Simulation summary

elementary step HCOOH* → COOH* + H* on Cl-covered Mo(110) with 8.9 preadsorbed Cl atoms per nm², A = 1.12 nm² by rev-vdW-DF2 (remark: this method missed its lab check on clean surfaces' barriers; the layer rearranges into a higher form than its reference, and a lower one may exist; it binds differently on the clean surface) => ΔEa,app (covered − clean), with gas-phase reference states 2.21 eV